O6 Pb2 Ta1 Ti1 (space group P4/mmm) / revPBE / D(E) averaged from about 0.4 eV below to about 0.4 eV above EF 0.283 states/eV per atom
Re1 S4 Ti1, two-dimensional crystal, -0.75% in-plane biaxial strain / PBEsol / D(E) averaged from about 0.4 eV below to about 0.4 eV above EF 0.325 states/eV per atom
L12 Pt₃Fe, neutral point defect Va_{Pt}, 32 atoms per supercell / BLYP / D(E) averaged from about 0.4 eV below to about 0.4 eV above EF 1.045 states/eV per atom / degree of spin polarisation around EF -34.41 % / net spin magnetic moment per cell 32.06 Bohr magnetons / maximum spin magnetic moment on a single atom 3.120 Bohr magnetons
Ge5 Si1 Sn2 (space group R3m), neutral point defect Ge_{Sn} (next to 4 Ge), 32 atoms per supercell / PBE / D(E) averaged from about 0.4 eV below to about 0.4 eV above EF 0.093 states/eV per atom
Co1 Si1 Ti1 (space group P31m), neutral point defect Oᵢ, 27 atoms per supercell / PBE / D(E) averaged from about 0.4 eV below to about 0.4 eV above EF 0.685 states/eV per atom
C4 Mo3 W1 (space group Imm2) / r2SCAN / D(E) averaged from about 0.4 eV below to about 0.4 eV above EF 0.186 states/eV per atom
C2 Nb1 Ta1 (space group P-3m1) / PBEsol / D(E) averaged from about 0.4 eV below to about 0.4 eV above EF 0.337 states/eV per atom
Hf1 N2 W1 (space group P-6m2), neutral point defect Nᵢ, 36 atoms per supercell / r2SCAN / D(E) averaged from about 0.4 eV below to about 0.4 eV above EF 0.100 states/eV per atom
C1 Hf1 N2 Zr2 (space group Imm2), point defect Cl_{N} (site 1 of 2), 10% Cl substitution / PBE / D(E) averaged from about 0.4 eV below to about 0.4 eV above EF 0.286 states/eV per atom
Mo1 S1 Se3 Ti1 (space group P3m1), point defect Sb_{Se} (site 1 of 3), 1/12 substitution / PBE+D3(BJ) / D(E) averaged from about 0.4 eV below to about 0.4 eV above EF 0.335 states/eV per atom
Co2PtNi (space group Pmmm), Zn substituting for Pt, 12.5% Zn / PBEsol / D(E) averaged from about 0.4 eV below to about 0.4 eV above EF 1.161 states/eV per atom / degree of spin polarisation around EF -65.50 % / net spin magnetic moment per cell 35.79 Bohr magnetons / maximum spin magnetic moment on a single atom 1.761 Bohr magnetons
Nb1 Pt1 Se6 Sn1, two-dimensional crystal / optB88-vdW / D(E) averaged from about 0.4 eV below to about 0.4 eV above EF 0.404 states/eV per atom
Ga1 In2 Se4, neutral point defect Va_{In} (4-fold site) in a sheet, 28 atoms per supercell / PBEsol (remark: doubtful) / D(E) averaged from about 0.4 eV below to about 0.4 eV above EF 0.125 states/eV per atom
N5 Nb3 P1 Ta3 (space group C2) / PBEsol / D(E) averaged from about 0.4 eV below to about 0.4 eV above EF 0.105 states/eV per atom / energy of mixing ΔE_mix (reference states: TaNbP₂ and TaNbN₂, both in space group C2) 176.3 meV atom⁻¹
Mo1 S4 Ta1 (space group P-6m2), point defect As_{S} (next to 3 Ta), 25% As substitution / r²SCAN+rVV10 / D(E) averaged from about 0.4 eV below to about 0.4 eV above EF 0.275 states/eV per atom
Heusler TiCo2Sn (space group Fm-3m), Ni substituting for Co, 25% Ni / PBE / D(E) averaged from about 0.4 eV below to about 0.4 eV above EF 0.686 states/eV per atom / net spin magnetic moment per cell 2.761 Bohr magnetons / maximum spin magnetic moment on a single atom 1.092 Bohr magnetons